Computed values

Within r2SCAN-L, rock-salt NbC (space group Fm-3m) (remark: the same as without the splitting, since it is a metal in r²SCAN-L) is found to have a highest zone-centre mode frequency (LO/TO splitting included) of 506 cm^-1.
Within revPBE+D3, monoclinic cupric oxide (space group C2/c) (remark: the same as without the splitting, since it is a metal in revPBE+D3) is found to have a highest zone-centre mode frequency (LO/TO splitting included) of 528 cm^-1.
Within PBE+D3, Bi2MnTe4 (manganese bismuth telluride) (space group R-3m) (remark: D3 may have made this false) is found to have a highest zone-centre mode frequency (LO/TO splitting included) of 152 cm^-1.
xenotime holmium phosphate was studied in HSE06, where its highest zone-centre mode frequency (LO/TO splitting included) equals 1205 cm^-1.
Mg3Al2Si3O12 (space group Ia-3d) was studied in r2SCAN, harmonic, where its highest zone-centre mode frequency (LO/TO splitting included) equals 1068 cm^-1.
When CaO (Fm-3m) is measured, the zone-centre LO phonon is 575 cm⁻¹ (cubic, infrared reflectance). Within r2SCAN+D3, CaO (calcium oxide) is found to have a highest zone-centre mode frequency (LO/TO splitting included) of 574 cm^-1 and a zone-centre longitudinal optic mode frequency of 574 cm^-1.
When LiH (Fm-3m) is measured, the zone-centre LO phonon is 1129 cm⁻¹ (6Li isotope, infrared reflectivity). NaCl-type lithium hydride was studied in BLYP, where its highest zone-centre mode frequency (LO/TO splitting included) equals 1091 cm^-1 and its zone-centre longitudinal optic mode frequency equals 1091 cm^-1.
orthorhombic molybdenum trioxide was studied in revPBE+D3 (remark: D3 may have made this false), where its highest zone-centre mode frequency (LO/TO splitting included) equals 1033 cm^-1.